Calculated properties

Si(100)-2×1 surface saturated with H–Si–Si–OH dimers, all oriented the same way within a row, C atom (in a molecule with no bond to the surface; bonded to 2 H and 2 C) of intact adsorbed EtCOOH, coverage 0.85 per nm² / HSE06 ΔSCF on r²SCAN+rVV10 geometries (remark: the surface is metastable, as it has a lower form; at best metastable, as a reacted form is lower) / EB(C 1s) (adsorbate-free surface E_vac = 0, calibrated to one experimental line): 290.28 eV
bare Ir(111), band of the symmetric C-H stretch of CH3 bonded to C (the lower in wavenumber of 2 such; one mode per cell) at the reacting site before the step ZnEt* → Zn* + Et* (earlier: ZnEt2 dissociates at its bond to Et), 1.0 nm² cell / DFT-PBEsol (remark: such values missed their lab check in r2SCAN+rVV10) / wave number (harmonic): 2839 cm⁻¹
cubic Dy2O3, strontium incorporated on the dysprosium sublattice, on the 8a site with 6 O neighbours at a mean 2.28 Å / DFT-r2SCAN / Q_Bader(Sr), q = +1: 1.59 e / Q_Bader(Sr), q = -1: 1.57 e
amorphous Ga-Zn-O with Ga:Zn = 1:2, Zn atom (bonded to 4 O at 1.93 to 2.01 Å), defect-free, quenched sample 6 / HSE06 on r²SCAN geometries (remark: such values missed their lab check; a learned potential made the glass) / nuclear quadrupole coupling constant C_Q of ⁶⁷Zn: 7.5 MHz
reaction WCl6* → WCl5* + Cl* on Si-terminated tetragonal WSi2(112) precovered with 3.2 N(CH3)2 per nm², 1.24 nm² cell / rev-vdW-DF2 / r(W···Cl) of the scissile bond in the transition structure: 3.05 Å / ν‡ (magnitude of the imaginary frequency, fixed slab): 30 cm⁻¹ / net Bader charge of the adsorbate at the transition state: -1.41 e / ZPE correction to Ea,fwd: 0.00 eV
interstitial O atom near the interface of a SiO2 layer on Si(110), 1.2 Å into the Si from interface 2, bonded to 2 Si at charge 0, bonded to 2 Si at charge -2, Fermi level at the VBM of Si, against O2 molecules / DFT-HSE06 (remark: one site in one model; not checked against measurements) / defect formation energy in charge state 0: -3.49 eV
low quartz (SiO2), complex formed by zirconium incorporated on the silicon sublattice and the oxygen self-interstitial, net spin 2 μB at charge +2 and 1 μB at charge +1 / HISS (remark: it has rearranged away from the named sites; such values missed their lab check) / vertical photoluminescence energy for electron capture at charge +2: 5.36 eV / vertical absorption energy for exciting a valence band electron to the defect at charge +2: 3.61 eV
oxidation of the Si–Ge bond in the SiGe cluster model Si(OH)3-Ge(GeH3)3 by HO2⁻ in water, 3 further explicit waters, etchant at 1 mol/L, multistep oxidation / LC-ωPBE-D3(BJ)/SMD//B3LYP-D4 (remark: this method missed its lab check; a structure keeps a stray imaginary mode; ωB97M-V's barriers for Ge and SiGe are far above those from measured etch rates) / overall free-energy barrier ΔG‡ (25 °C, largest climb from the reactants or any earlier minimum): 48.7 kJ/mol / lg(k/s⁻¹) per bond from Eyring theory at 25 °C and c(etchant) = 1 mol/L: 4.3
clean RuO2(110) surface with an adsorbed Sn_6 cluster, lowest flat-lying form / DFT-PBEsol (remark: the slab's magnetism may be an artefact; the flat form isn't level) / minimum Sn–Sn distance within the cluster: 3.01 Å / shortest bond length to surface O: 2.05 Å / cluster charge by Bader (QTAIM) partitioning: 3.73 e / cluster-projected net spin moment, Hirshfeld scheme: 0.0 μB / cluster–support adhesion energy, E_adh (gas-phase cluster fixed in the adsorbed geometry as reference, positive for binding): 10.06 eV
amorphous InGaZnO4, In atom (neighbours O at 2.09, 2.12, 2.14 and 2.20 Å; nearest metal Zn at 3.14 Å; 1.98 Å from the defect) at an O vacancy holding one H (charge 0; as H on metal; the missing O was bonded to 2 In and 1 Zn; nearest metals In at 2.0 Å, In at 2.0 Å, Zn at 2.2 Å, Ga at 2.9 Å and Ga at 3.0 Å) / DFT-r2SCAN (remark: a learned potential made the glass; it may ionize in a larger cell; this form is never the stable one in HSE06) / spin-up minus spin-down s-electron count in the atomic PAW sphere: 0.045 electrons / p-projected spin density integrated over the atomic PAW sphere: 0.031 electrons / d-projected spin population within the atomic PAW sphere: 0.012 electrons
4H-SiC (P63mc) doped with 7.6×10²⁰ cm⁻³ Pb (1.56% of the C sublattice), periodic array of neutral dopants, site beside 4 Si (hexagonal), at the undoped r2SCAN lattice, site symmetry 3m, no spin-orbit coupling / HSE06 on r²SCAN geometries (remark: not checked against measurements; another form is close in energy, and other methods may prefer it) / doping-induced shift of the lowest sublevel of the split valence band edge: -0.140 eV / spectral weight (SW) of the lowest of the levels split from the top of the valence band: 83 % / shift of the second-lowest VBM sublevel (doped − undoped): 1.193 eV / spectral weight (SW) of the second lowest of the levels split from the top of the valence band: 13 %
amorphous In-Ga-Zn oxide (In:Ga:Zn = 5:1:6), O atom (bonded to 2 In and 2 Zn at 1.93 to 2.21 Å), defect-free, quenched sample 5 / DFT-r2SCAN (remark: such values missed their lab check; a learned potential made the glass) / NQCC C_Q for ¹⁷O: 1.39 MHz / asymmetry ηQ of the quadrupole coupling tensor: 0.25
amorphous multicomponent oxide with In, Ga and Zn cations in a mole ratio of 1:3:6, O atom (bonded to 3 Ga; 3.98 Å from the defect) at an O vacancy holding two H (charge +2; as one H on metal and a hydroxyl; the missing O was bonded to 4 Zn; nearest metals Zn at 1.8 Å, Zn at 2.1 Å, Zn at 2.7 Å, Zn at 2.9 Å and Ga at 3.5 Å) / DFT-r2SCAN (remark: not checked against measurements; a learned potential made the glass; without the cell's charged background, about 0.2 eV higher per unit of positive charge; with the core hole its sign may differ) / initial-state contribution to the O 1s binding energy shift from the average over O atoms in the defect-free film: 0.74 eV / initial-state contribution to the O 1s binding energy shift, referenced to the same atom with no defect present: 0.36 eV
hydroxylated anatase TiO2(001) surface (4.7 terminal OH/nm²), O atom (bonded to C and Si; accepting an H bond from O) of intact adsorbed Si(nPr)(OMe)3, coverage 0.78 per nm² / PBEsol ΔSCF on r²SCAN+rVV10 geometries (remark: not checked against measurements; the real surface's full reconstruction is left out) / core-level O 1s binding-energy shift (relative to O bonded to C and Si in gaseous Si(nPr)(OMe)3): -0.17 eV
single F adatom on uncoated NiAl(110) / r²SCAN+rVV10 / shortest interatomic distance to Al at the equilibrium adsorption site (lowest in energy): 1.68 Å / height h at the preferred adsorption site, above the top atom of the clean surface: 1.92 Å / Bader partial charge at the energetically preferred site: -0.89 e / Hirshfeld spin moment (absolute value) of the adsorbed atom at its global-minimum adsorption site: 0.00 μB
gaseous Sn(iPr)(NMe2)2, name: bis(dimethylamido)(isopropyl)tin / binary-encounter-Bethe (BEB) theory on G0W0 levels//ωB97X-D3(BJ) (remark: not checked against measurements) / position of the maximum in the electron ionisation cross-section: 69 eV
reaction ZrCpCl3* → ZrCpCl2* + Cl* on Al-terminated D023-ZrAl3(110) / rev-vdW-DF2 (remark: this method puts whole depositions too far uphill) / reaction energy at infinite separation of the adsorbed species: -0.51 eV
monoclinic HfO2, complex formed by lanthanum incorporated on the hafnium sublattice and zirconium incorporated on the hafnium sublattice, charge -1 / DFT-r2SCAN / Bader charge of one O atom 0.8 Å from the defect center: -1.28 e / Bader charge of one O atom 2.4 Å from the defect center: -1.36 e / O Bader charge averaged over 2 atoms located 2.5 Å from the center of the defect: -1.29 e / Bader charge of one Hf atom 2.8 Å from the defect center: 2.64 e / Bader charge of one O atom 2.9 Å from the defect center: -1.36 e / O Bader charge averaged over 2 atoms located 3.0 Å from the center of the defect: -1.29 e
clean GaN(10-10) surface with an adsorbed Co_6 cluster, lowest form found, unreacted with the surface / DFT-PBEsol (remark: the same calculation in r2SCAN+rVV10 missed its lab check; the intact adatom is only metastable; the flat form isn't level) / energy per atom to break the cluster up completely into isolated adatoms on the surface: 1.08 eV / reaction energy for cluster(N) → cluster(N−1) + isolated adatom, all adsorbed: 1.32 eV
clean W(110), C atom (bonded to 2 H and C, and to 2 W of the surface) of intact adsorbed C2H4, coverage 0.88 per nm² / RPBE ΔSCF on r²SCAN+rVV10 geometries (remark: not checked against measurements) / work-function-corrected C 1s BE shift (adsorbate-free surface Φ added) relative to C bonded to 2 H and C in gas-phase C2H4: -1.96 eV
gas-phase dissociative ionization e⁻ + BMe2Ph → BMe2⁺ + Ph + 2 e⁻ / B2GP-PLYP-D3(BJ)//ωB97X-D3(BJ) (remark: not checked against measurements) / 0 K thermochemical threshold energy: 10.97 eV
monoclinic ZrO2 in P21/c, Cl on O's site next to Sc on Zr's site, charge -1, spin 1/2, on the O site with 3 Zr at a mean 2.09 Å, about C1 symmetry, nucleus: Zr with 7 O at 2.03 to 2.30 Å, 4.0 Å from the atom with the most spin / r²SCAN on HSE06 geometries (remark: hardly checked against measurements for such a metal; the orbital term is left out, and may be large; the isotropic part lacks core polarization; in a test radical the isotropic part was over 25% off the all-electron value) / axial hyperfine parameter b of ⁹¹Zr (defined by A∥ = a + 2b): 0.92 MHz
second intermediate in the aqueous cleavage of the Ge-Ge bond of Ge(OGeH3)3-GeH3 (a cluster model of germanium under its native oxide) by HF2⁻, 3 further explicit waters, etchant at 1 mol/L, associative path; at this point: with the bond broken and a new group on the center / B3LYP-D4/C-PCM / Ge(central)–Ge(leaving) bond length: 4.178 Å / internuclear separation R(Ge–F) of the new bond: 1.771 Å / angle between the newly bound group and the leaving group at the reaction center: 164 deg
excess Ti atom in non-crystalline HfAl2O5, charge +1, Fermi level at mid-gap, mean over cells' lowest sites / PBEsol on r²SCAN geometries (remark: not checked against measurements; a learned potential made the glass; charge or spin leaves the guest in some cells; the glass settled further in some cells; this method may prefer other sites) / heat of solution relative to bulk Ti: 0.61 eV / E_sol vs. isolated Ti atom: -5.22 eV